Crystal	Space group	System	Theory	Remark	Result
Sc₂PdSi₂	-	film, in (100) orientation,, thickness: approx. 13 Å, indexing: ordered cell, substitution: Mg for outermost Sc	PBEsol	-	electronic density of states near the Fermi level (within about 0.2 eV) 0.547 states/eV per atom
Sc₅RhGa₄ (1 1 0) surface	#123	film thickness 7.0 Å	HSE06	-	electronic density of states near the Fermi level (within about 0.2 eV) 0.628 states/eV per atom
Y₂CoAl (1 1 0) surface	#123	film thickness 9.6 Å	PBEsol	-	electronic density of states near the Fermi level (within about 0.2 eV) 0.912 states/eV per atom; spin polarisation of the electronic states near the Fermi level -0.04 %; largest single-site spin moment (m_max) 0.500 μ_B
Ba2Rh	P-3m1	-	mBEEF	-	electronic density of states near the Fermi level (within about 0.2 eV) 0.684 states/eV per atom; mean magnitude of the group velocity on the Fermi surface 4.279 10⁵ m/s
FeCoNi₄ (1 1 0) surface	#25	film thickness 4.0 Å	r²SCAN	-	electronic density of states near the Fermi level (within about 0.2 eV) 0.894 states/eV per atom; largest single-site spin moment (m_max) 3.234 μ_B
MoCo₃Ni₄ (1 0 0) surface	#139	film thickness 3.5 Å	PBEsol	doubtful	electronic density of states near the Fermi level (within about 0.2 eV) 1.139 states/eV per atom; spin polarisation of the electronic states near the Fermi level -32.19 %; largest single-site spin moment (m_max) 1.809 μ_B
Sr₂AlO₄ (0 0 1) surface	#139	film thickness 12.4 Å	PBEsol	-	electronic density of states near the Fermi level (within about 0.2 eV) 1.089 states/eV per atom
Au₅Cu₄Ga₂ (0 0 1) surface	#12	film thickness 9.6 Å	HSE06	-	electronic density of states near the Fermi level (within about 0.2 eV) 0.278 states/eV per atom
HfRhPtIn (1 0 0) surface	#119	film thickness 8.4 Å	r²SCAN	-	electronic density of states near the Fermi level (within about 0.2 eV) 0.567 states/eV per atom
Nb₄W₃	-	film, in (0001) orientation,, parent-cubic {111} orientation, with a thickness of about 13 Å	r²SCAN	doubtful	electronic density of states near the Fermi level (within about 0.2 eV) 0.786 states/eV per atom
PdAs₂O₆ (palladium metaarsenate)	#162	-	r²SCAN	-	electronic density of states near the Fermi level (within about 0.2 eV) 0.442 states/eV per atom
PaO₂ (protactinium dioxide)	#225	(1 1 0)-oriented surface, film thickness 9.5 Å	HSE06	-	electronic density of states near the Fermi level (within about 0.2 eV) 0.420 states/eV per atom
HfZrSn (101̄0) surface	#189	film thickness 20.0 Å	HISS	-	electronic density of states near the Fermi level (within about 0.2 eV) 0.444 states/eV per atom
Zr2CuGe4	Cmcm	(001) surface, 5.6 Å film	r²SCAN	-	electronic density of states near the Fermi level (within about 0.2 eV) 0.489 states/eV per atom
Pt₃Ge₂Si₂ (0 0 1) surface	#12	film thickness 14.9 Å	PBEsol	-	electronic density of states near the Fermi level (within about 0.2 eV) 0.394 states/eV per atom
BaCaAg₂Zn₂ (112̄0) surface	#164	film thickness 9.3 Å	HSE06	-	electronic density of states near the Fermi level (within about 0.2 eV) 0.487 states/eV per atom